DFT results

Task: estimate the rev-vdW-DF2 result for the band of the O-H stretch of OH bonded to Si (one mode per cell) at the reacting site before the step Hf-O-H* + ZrCl4 → Hf-O-ZrCl3* + HCl (earlier: HfCl4 binds at O-H and loses Cl as HCl, then H2O replaces the grafted group's Cl with OH, releasing HCl (three times)) on α-cristobalite SiO2(101) slab bearing 4.9 single silanols (≡Si-OH) per square nanometer of surface (1.6 nm² cell) (remark: not checked against measurements).
Answer: IR intensity per cell from the dynamic dipole normal to the surface 6.3 km/mol

Task: estimate the r2SCAN result for a Zn atom (bonded to 5 O; 3.99 Å from the defect) at an O vacancy (charge 0; the missing O was bonded to 1 Ga and 2 Zn; nearest metals Zn at 1.6 Å, Zn at 1.6 Å, Ga at 2.4 Å, Zn at 2.7 Å and Zn at 2.8 Å) in amorphous ternary oxide containing gallium and zinc in a mole ratio of 1 to 5 (remark: not checked against measurements; a learned potential made the glass; with the core hole its sign may differ).
Answer: Zn 1s XPS binding energy shift (initial-state approximation) referenced to the mean of all Zn sites in the defect-free film 0.16 eV and defect-induced initial-state shift in the Zn 1s binding energy of the same atom 0.11 eV

Task: estimate the r²SCAN on HSE06 geometries result for a gallium vacancy next to a sulfur atom occupying an arsenic lattice site (V_Ga–S_As) in zinc-blende GaAs (charge -1, spin 1/2, about Cs symmetry, nucleus: As with 3 Ga at 2.43 to 2.47 Å, with the most spin, mean of 2 alike).
Answer: ⁷⁵As nuclear quadrupole coupling constant 39.9 MHz and atomic spin population (Voronoi partitioning) 0.240 electrons

Q: What does HSE06 give for Al on B's site next to B on N's site in h-BN (P63/mmc) (at the measured lattice, charge -1, spin 1/2, about Cs symmetry, nucleus: Al with 3 N at 1.77 to 2.05 Å and 1 B at 1.91 Å, part of the defect, 1.91 Å from the atom with the most spin) (remark: the isotropic part lacks core polarization)?
A: The ²⁷Al isotropic hyperfine coupling constant is 273 MHz and the ²⁷Al dipolar hyperfine coupling b (A∥ = a_iso + 2b) is 23.6 MHz.

Q: What does r²SCAN+rVV10 give for wurtzite GaN co-doped with Ca (16.7% of cation sites) and Zr (16.7% of cation sites) ((0001) film at -2% biaxial strain, one quasi-random Ga32Ca8Zr8N48 cell) (remark: not checked against measurements)?
A: The static relative permittivity εr normal to c at constant strain is 11.40 and the static dielectric constant parallel to c at constant strain, ε∥^S is 13.24.

Q: What does LAK with a full core hole on r²SCAN geometries give for an O atom (neighbours In at 2.07 Å (which has 5 O), In at 2.08 Å (6 O), In at 2.08 Å (5 O)) in amorphous In-Zn oxide (In:Zn = 2:1) (defect-free, quenched sample 5, 1 eV broadening, energy scale calibrated to ZnO's measured peak) (remark: such values missed their lab check; a learned potential made the glass)?
A: The O K-edge absorption onset at a cross section of 0.25 Mb is 531.55 eV, the normalized first moment of the O K-edge XAS spectrum over 528–548 eV is 538.40 eV, the O K-edge XAS peak position (1st of 4 peaks) is 533.5 eV, the energy position of oxygen K-edge XANES peak 2 of 4 is 536.7 eV, the O K-edge absorption peak energy (3rd of 4 peaks) is 539.6 eV and the energy of the 4th of 4 peaks in the oxygen K-edge X-ray absorption spectrum is 544.2 eV.

Task: estimate the transition-state theory on RPBE with PBEsol's prefactor result for a single cobalt adatom on Ru(0001) whose surface layer is a quarter Ga (remark: not checked against measurements; the added element's arrangement is assumed).
Answer: single-path hopping rate in the most favourable direction at 25 °C 2200 s⁻¹, single-path hopping rate in the most favourable direction at 100 °C 150000 s⁻¹, single-path hopping rate in the most favourable direction at 250 °C 1.9e+07 s⁻¹ and single-path hopping rate in the most favourable direction at 400 °C 2.8e+08 s⁻¹

Q: What does harmonic transition-state theory on optB88-vdW//rev-vdW-DF2 give for the reaction Al(CH3)3* → Al(CH3)2* + CH3* on Al-terminated θ-CuAl2(001) precovered with 1.1 iPr-amd per nm² (1.83 nm² cell, iPr-amd: N,N'-diisopropylacetamidinate) (remark: the same calculation in rev-vdW-DF2 missed its lab check on clean surfaces' barriers)?
A: The log10 of the forward rate constant in s⁻¹ at 200 °C is 8.0, the log10 of the forward rate constant in s⁻¹ at 300 °C is 8.7, the log10 of the forward rate constant in s⁻¹ at 400 °C is 9.2, the log₁₀(k_−1/s⁻¹), reverse step, per site with θ = 1 for each reacting adsorbate, T = 300 °C is 6.8 and the base-10 logarithm of the reaction probability per incident gas molecule at 300 °C, if not blocked by the layer is -0.4.

Q: What does r²SCAN+rVV10 give for one CO molecule in As2Se3 glass (at one cell's bottleneck, centred 2.23 Å from the nearest atom of the undisturbed glass, closest contact C to Se 3.00 Å) (remark: not checked against measurements; a learned potential made the glass; a lower path may be missing)?
A: The permeation activation energy EP (maximum along the most favorable pathway through the glass, measured from the free gas) is 0.86 eV, the energy barrier for diffusion along the easiest path through the glass (highest point minus lowest-energy site) is 0.96 eV and the change in the permeation barrier due to zero-point motion is 0.03 eV.

Q: What does r²SCAN-D4//ωB97X-D3(BJ) give for the gas-phase dissociation MoCl5(hmds) → MoCl5 + hmds (hmds: bis(trimethylsilyl)amido) (remark: not checked against measurements; the double hybrid and the other functionals disagree)?
A: The dissociation energy at 0 K is 1.41 eV.

Q: What does LAK on r²SCAN geometries give for an O atom (bonded to 2 Ga and 1 Zn; 1.87 Å from the defect) at interstitial H (charge +1; as a hydroxyl; nearest metals Zn at 2.3 Å, Zn at 2.4 Å, Ga at 2.6 Å, Zn at 2.7 Å and Zn at 3.1 Å) in amorphous Ga-Zn oxide (Ga:Zn = 1:2) (remark: such values missed their lab check; a learned potential made the glass; includes a lasting rearrangement of the glass)?
A: The C_Q(¹⁷O) is 4.28 MHz.

Task: estimate the rev-vdW-DF2 result for single Zr atom on free-standing monolayer 1H-TaS2 with one S of the top layer substituted by O (at the transition state for passing through).
Answer: atom height above the monolayer mid-plane 1.89 Å, QB(Zr) 2.01 e, Hirshfeld spin moment of Zr 0.00 Bohr magnetons, total spin moment M_tot 0.0 Bohr magnetons, shortest zirconium–oxygen distance 1.96 Å and shortest zirconium–sulfur distance 2.49 Å

Q: What does HSE06 give for near-interface O vacancy in SiO2/GaN(1-100) (1.5 Å into the amorphous SiO2 from interface 1, at a site bonded to 2 Si) (remark: one site in one model)?
A: The net spin moment, q = 0 is 0.00 Bohr magnetons and the closest Si–Si distance across the vacancy at charge 0 is 2.44 Å.

Task: estimate the DD-PBE0 on HSE06 geometries result for a zirconium atom occupying a hafnium lattice site next to a lutetium atom occupying a hafnium lattice site (Zr_Hf–Lu_Hf) in monoclinic HfO2 (charge +1, spin 1, about C1 symmetry, nucleus: Zr with 7 O at 2.07 to 2.18 Å, part of the defect, 3.69 Å from the atom with the most spin) (remark: the isotropic part lacks core polarization).
Answer: ⁹¹Zr anisotropic hyperfine coupling constant b (A∥ = a + 2b) -0.37 MHz

Task: estimate the r²SCAN+rVV10 result for a freestanding HfO2 membrane with (111) faces and 6 cation layers, derived from the polar oIII polymorph (Pca2_1) (polar axis c, with 1 × (OH⁻ added on the positive face and H⁺ added on the negative face), doped with 1 Ti for Hf per 45 Å² cell, dopants in the middle layers) (remark: not checked against measurements; sensitive to the arrangement of H; the k-mesh can miss a band edge).
Answer: ionisation potential at the positive polar surface 6.52 eV, ionization potential (IP) of the negative polar face 6.02 eV, electron affinity of the positive polar surface 3.62 eV, E_vac − E_CBM at the negative polar face 3.12 eV and computed electronic band gap (counting any surface states) 2.90 eV

Task: estimate the HSE06 on r²SCAN+rVV10 geometries result for antipolar orthorhombic Pbca ZrO2 with cation fractions of 3.12% zinc and 3.12% molybdenum (stress-free, one quasi-random Zr30ZnMoO64 cell) (remark: not checked against measurements).
Answer: computed electronic band gap (counting any defect levels) 3.10 eV